Crystal, Space group, System, Theory, Result
InGaZnO4, "P2/m, No. 10", "substitutional Al on the Zn site, row-ordered Ga/Zn, charge state +1, Cs symmetry", r2SCAN meta-GGA, average distance between the defect Al atom and 4 neighboring O atoms 1.814 Å; net integrated spin magnetization 0 μB
HfSiO4, "I4_1/amd, No. 141", "substitutional Al on the Si site, tetragonal (D2d) defect with net charge -1", RPBE at r2SCAN's lattice, average distance between the defect Al atom and 4 neighboring O atoms 1.726 Å